DFT results

formula & case & method & remark & in-plane optical dielectric constant (perpendicular to c) & ε$_{∞}$ parallel to c \\
\hline
wurtzite GaN with 16.7% La on the cation sublattice & (0001) film at -1% biaxial strain, one quasi-random Ga40La8N48 cell & r²SCAN+rVV10 & this method missed its lab check & 6.15 & 6.32 \\
wurtzite AlN with 33.3% Lu on the cation sublattice & stress-free, one quasi-random Al32Lu16N48 cell & HSE06 hybrid DFT & the same calculation in r2SCAN+rVV10 missed its lab check & 4.78 & 4.95 \\
wurtzite ZnO co-doped with Na (4.17% of cation sites) and In (4.17% of cation sites) & stress-free, one quasi-random Zn44Na2In2O48 cell & DFT-LDA & the same calculation in r2SCAN+rVV10 missed its lab check & 5.14 & 5.17 \\
w-Al$_{0.75}$Sc$_{0.25}$N with 6.25% O on the anion sublattice and 2.08% compensating vacancies on the cation sublattice & (0001) film at +3% biaxial strain, one quasi-random Al35Sc12N45O3 cell & r²SCAN+rVV10 & this method missed its lab check & 4.73 & 4.91 \\
wurtzite GaN with Fe on 8.33% of the cation sites & stress-free, one quasi-random Ga44Fe4N48 cell & r²SCAN+rVV10 & this method missed its lab check & 5.75 & 5.93 \\
w-AlN:In with In at 8.33% of cation sites, filling adjacent (0001) cation layers successively & stress-free, Al44In4N48 cell & HSE06 hybrid DFT & the same calculation in r2SCAN+rVV10 missed its lab check & 4.29 & 4.48 \\
w-GaN:Sc with Sc at 16.7% of cation sites, filling adjacent (0001) cation layers successively & stress-free, Ga40Sc8N48 cell & DFT-LDA & the same calculation in r2SCAN+rVV10 missed its lab check & 5.99 & 6.05 \\
wurtzite AlN co-doped with Mg (16.7% of cation sites) and V (8.33% of cation sites) & stress-free, one quasi-random Al36Mg8V4N48 cell & HSE06 hybrid DFT & the same calculation in r2SCAN+rVV10 missed its lab check & 4.62 & 4.82 \\
wurtzite GaN with 4.17% Gd on the cation sublattice & stress-free, one quasi-random Ga46Gd2N48 cell & GGA-PBEsol & the same calculation in r2SCAN+rVV10 missed its lab check & 6.00 & 6.17 \\
wurtzite GaN co-doped with Be (25% of cation sites) and Si (25% of cation sites) & stress-free, one quasi-random Ga24Be12Si12N48 cell & r2SCAN meta-GGA & the same calculation in r2SCAN+rVV10 missed its lab check & 4.87 & 5.03 \\
germanium-doped wurtzite GaN (6.25% of the cation sites) with 2.08% compensating cation vacancies & stress-free, one quasi-random Ga44Ge3N48 cell & r²SCAN+rVV10 & this method missed its lab check & 5.41 & 5.55 \\
wurtzite AlN doped with Sc (16.7% of all cation sites), with the dopants restricted to alternating c-planes & stress-free, Al40Sc8N48 cell & DFT-LDA & the same calculation in r2SCAN+rVV10 missed its lab check & 4.95 & 5.13 \\
wurtzite AlN with 16.7% Sb on the cation sublattice & stress-free, one quasi-random Al40Sb8N48 cell & r²SCAN+rVV10 & this method missed its lab check & 6.14 & 7.01 \\
wurtzite GaN with Y on 33.3% of the cation sites & (0001) film at +3% biaxial strain, one quasi-random Ga32Y16N48 cell & r²SCAN+rVV10 & this method missed its lab check & 6.19 & 6.13 \\
wurtzite AlN with 50% Y on the cation sublattice & stress-free, one quasi-random Al24Y24N48 cell & HSE06 hybrid DFT & the same calculation in r2SCAN+rVV10 missed its lab check & 5.14 & 5.27 \\
silicon-doped wurtzite AlN (6.25% of the cation sites) with 2.08% compensating cation vacancies & (0001) film at -2% biaxial strain, one quasi-random Al44Si3N48 cell & r²SCAN+rVV10 & this method missed its lab check & 4.16 & 4.40 \\
wurtzite Al0.67Sc0.33N with Ca on 2.08% of the cation sites and Si on 2.08% of the cation sites & stress-free, one quasi-random Al30Sc16SiCaN48 cell & r²SCAN+rVV10 & this method missed its lab check & 4.99 & 5.23 \\
wurtzite Al$_{0.67}$Sc$_{0.33}$N with 2.08% Gd on the cation sublattice & stress-free, one quasi-random Al31Sc16GdN48 cell & r2SCAN meta-GGA & the same calculation in r2SCAN+rVV10 missed its lab check & 5.04 & 5.25 \\
wurtzite AlN with 20.8% Sc on the cation sublattice & stress-free, one quasi-random Al38Sc10N48 cell & r²SCAN+rVV10 & this method missed its lab check & 4.69 & 4.90 \\
wurtzite Ga$_{0.75}$Sc$_{0.25}$N with 16.7% Lu on the cation sublattice & stress-free, one quasi-random Ga28Sc12Lu8N48 cell & r2SCAN meta-GGA & the same calculation in r2SCAN+rVV10 missed its lab check & 5.83 & 6.00 \\
wurtzite AlN co-doped with Mg (16.7% of cation sites) and Zr (16.7% of cation sites) & (0001) film at -3% biaxial strain, one quasi-random Al32Mg8Zr8N48 cell & r²SCAN+rVV10 & this method missed its lab check & 4.94 & 5.14 \\
wurtzite AlN with Zn on 8.33% of the cation sites and Hf on 8.33% of the cation sites & (0001) film at -3% biaxial strain, one quasi-random Al40Zn4Hf4N48 cell & r²SCAN+rVV10 & this method missed its lab check & 4.58 & 4.92 \\
wurtzite GaN with In on 33.3% of the cation sites & (0001) film at +2% biaxial strain, one quasi-random Ga32In16N48 cell & r²SCAN+rVV10 & this method missed its lab check & 6.37 & 6.43 \\
wurtzite Al$_{0.67}$Sc$_{0.33}$N co-doped with Ca (2.08% of cation sites) and Ti (2.08% of cation sites) & stress-free, one quasi-random Al30Sc16TiCaN48 cell & DFT-LDA & the same calculation in r2SCAN+rVV10 missed its lab check & 5.49 & 5.82 \\